Computed values

* α-cristobalite SiO2(101) with 4.9 single silanols per nm², band of the bend of OH bonded to Si (mixed with the motion of the slab's own bonds; the lower in wavenumber of 2 such; 2 modes per cell) at the reacting site after the step O-SiMe3* + ZrCl4 → O-ZrCl3* + SiMe3Cl (earlier: SiMe3(NMe2) binds at O-H and loses NMe2 as HNMe2), 1.6 nm² cell: r2SCAN+rVV10 (remark: such values missed their lab check in r2SCAN+rVV10; the product may have lower forms; less sure, as it couples to atoms that were held) minimum harmonic wavenumber among the band's modes 858 cm^-1, highest harmonic frequency in the band 873 cm^-1, harmonic IR band position for out-of-plane polarization 873 cm^-1, ν̃_harm for in-plane polarised light 861 cm^-1
* amorphous In-Ga-Zn-O (In:Ga:Zn = 1:4:1), Ga atom (bonded to 5 O; to 4 O without the defect; 2.53 Å from the defect) at interstitial H (charge -1; as a hydroxyl; nearest metals Zn at 2.4 Å, Ga at 2.5 Å, Zn at 2.6 Å, Ga at 2.6 Å and In at 3.1 Å): HSE06 on r2SCAN geometries (remark: such values missed their lab check; a learned potential made the glass; metals trap two of the electrons, and in HSE06 such forms are almost never as stable as charge +1; includes a lasting rearrangement of the glass) C_Q (e²qQ/h) of ⁷¹Ga 15.3 MHz
* corundum (aluminum(III) oxide), complex of Mg at the Al position and Si at the Al position, q = -1, S = 1/2, approximately C1 symmetry: DD-PBE0 on HSE06 geometries (remark: this charge is never the stable one) total spin population on the Al atoms 0.03 electrons, total spin population on the Mg atoms 0.00 electrons, total spin population on the O atoms 0.45 electrons, total spin population on the Si atoms 0.52 electrons
* gaseous As(SH), name: (sulfanyl)arsenic: binary-encounter-Bethe (BEB) theory on G0W0 levels//ωB97X-D3(BJ) (remark: not checked against measurements) electron-impact TICS at 10 eV 0.326 Å², electron-impact TICS at 12 eV 1.12 Å², electron-impact TICS at 15 eV 2.64 Å², electron-impact TICS at 20 eV 4.80 Å², electron-impact TICS at 30 eV 7.35 Å², electron-impact TICS at 50 eV 8.75 Å²
* the aqueous oxidation of the Si-C bond of Si(OH)F2-CH2SiH3 (a cluster model of SiC or SiCO) by H2O2 with F⁻, 3 further explicit waters, etchant at 1 mol/L, its parts already together, an alternative to the lowest path found, multistep oxidation: r2SCAN-D4/SMD//B3LYP-D4 (remark: this method missed its lab check) ΔG‡ at 25 °C (maximum rise in G from the reactants or any prior minimum) 69.0 kJ mol⁻¹
* interstitial H in the near-interface region of the Al2O3/Al0.25Ga0.75N(0001) system, in Al0.25Ga0.75N, 0.9 Å from interface 2 on its N face (000-1) facing Al2O3, relaxed with 1 N bond(s) at charge +1 and 2 Al bond(s) at charge -1: TASK (remark: one site in one model; a metastable level in HSE06; the H stays a proton, with its electrons on the stack's own atoms; its depth differs with its charge; the same calculation in HSE06 missed its lab check) (0/-1) charge transition level above the VBM of Al0.25Ga0.75N 1.33 eV
* Si-C bond-breaking step in wet etching of low-k SiCOH (modeled by the Si(OH)3-CH3 cluster) by aqueous OH⁻, with 2 extra explicit water molecules and 1 M etchant, via an associative route: B3LYP-D4/C-PCM (remark: this method missed its lab check; B3LYP-D4 and ωB97M-V disagree, so the saddle may be misplaced) ΔG(lower → upper point) at T = 25 °C using the barrier-determining pair from ωB97M-V 152.6 kJ mol⁻¹
* aluminium nitride, complex of Mg at the Al position and a missing N atom, charge +1, spin 1/2, about Cs symmetry, nucleus: N with 4 Al at 1.85 to 1.91 Å, 1.85 Å from the atom with the most spin, mean of 2 alike: HSE06 ¹⁴N principal hyperfine coupling constant (smallest in magnitude) 4.04 MHz, principal component of A(¹⁴N) with the second-largest magnitude 4.11 MHz, ¹⁴N HFC tensor principal value of greatest magnitude 9.20 MHz, core-polarization correction to the ¹⁴N Fermi-contact hyperfine coupling -1.52 MHz
* amorphous-phase CaMgSi2O6, reaction Ca-O + H2 → Ca-H + H-O of one molecule with one Ca-O bond, representative site with a 2.33 Å Ca–O bond, target Ca bound to 8 O, leaving O bound to 1 Si, 1 Mg and 2 Ca inclined at 84°, 91° and 140° to the bond: rev-vdW-DF2 on r2SCAN+rVV10 geometries (remark: not checked against measurements; a learned potential made the glass; the search is unsure in glasses with a metal) pre-reactive complex energy relative to the separated reactants (free molecule and empty glass) 0.60 eV
* Si(100)-(2×1), with one Cl on each dimer atom, etch step (*Si)2(*SiCl)SiCl + CF3(g) → (*Si)2SiCl(CF3) + *SiCl• (CF3• breaking the Si-Si dimer bond), 1.18 nm² cell: transition-state theory on r2SCAN+rVV10 (remark: this method missed its lab check on barriers; a lower path may exist; semilocal DFT tends to lower or remove radicals' barriers) common logarithm of the rate in s⁻¹ per empty site for crossing the barrier from the gas at 1 Torr and 25 °C -9.3, common logarithm of the rate in s⁻¹ per empty site for crossing the barrier from the gas at 1 Torr and 250 °C -4.7, common logarithm of the rate in s⁻¹ per empty site for crossing the barrier from the gas at 1 Torr and 600 °C -2.0, log₁₀ of the surface reaction rate constant k (s⁻¹) from the adsorbed state at 25 °C -1.7, log₁₀ of the surface reaction rate constant k (s⁻¹) from the adsorbed state at 250 °C 3.7
* gaseous CoEt(CO)4, name: tetracarbonyl(ethyl)cobalt: B2GP-PLYP-D3(BJ)//ωB97X-D3(BJ) (remark: not checked against measurements; spin-contaminated) anion VDE (rearranged anion structure) 1.91 eV
* amorphous Si3N4 with 4.3 NH2 and 4.3 NH per nm², etch step (*N)3Si(NH2) + HCl(g) → (*N)3SiCl + NH3(g) (HCl replacing NH2), at the Si that starts bonded to N at 1.72, N at 1.75, N at 1.77 and N at 1.77 Å, whose 1.72 Å bond breaks, 1.16 nm² cell: RPBE//r2SCAN+rVV10 (remark: r2SCAN+rVV10 missed its lab check on barriers; a higher saddle may lie on the way; its edge-sharing tetrahedra may be unusually reactive; one patch of a glass that a learned potential made; one site of one small amorphous model; the saddle covers only a later part of the step; the saddle covers only part of the step; the surface is metastable, as it has a lower form) transition-state energy relative to the adsorbed products 1.71 eV
* clean Ag(111) surface after uptake of 3.5 H atoms/nm², surface area of 0.86 nm² per cell: r2SCAN+rVV10 average Bader charge, before surface modification, on surface Ag atoms that receive 1 added H -0.02 e, mean net atomic charge (Bader) after modification, surface Ag with 1 added H neighbors 0.06 e, mean Ag–Ag back-bond length before modification, for back bonds that stay intact, surface Ag bonded to 1 of the added H 2.881 Å, mean bond distance from surface Ag carrying 1 added H to its back-bonded Ag neighbours, intact bonds, after modification 2.892 Å
* gallium monophosphide, B interstitial, defects of charge +1 at 1 × 10²⁰ cm⁻³, no scattering by free electrons or holes: r2SCAN + T-matrix and Boltzmann transport (remark: this method missed its lab check on dopants that give free carriers; the defect's scattering is probably a little low) relative decrease in lattice thermal conductivity κL at room temperature 72 %, thermal resistivity increment ΔW (300 K) 24 m K/kW
* a 3-atom Mn cluster on monolayer MoS2, lowest form found, unreacted with the surface: PBEsol (remark: the same calculation in r2SCAN+rVV10 missed its lab check; rests on an intact structure that is metastable against reacting with the surface; its magnetic state differs between methods) −E_form per atom of the adsorbed cluster, relative to isolated adatoms (positive = stable) 0.76 eV, adatom detachment energy (one atom, final state an isolated adatom) 1.52 eV
* Zn3/Rh(111), lowest-lying isomer found, unreacted with the support: RPBE (remark: the same calculation in r2SCAN+rVV10 missed its lab check) −E_form per atom of the adsorbed cluster, relative to isolated adatoms (positive = stable) 0.05 eV, adatom detachment energy (one atom, final state an isolated adatom) 0.13 eV, E_form per atom (vs. bulk metal) -0.55 eV, average binding energy per atom of the supported cluster, free-atom reference (positive = bound) 1.29 eV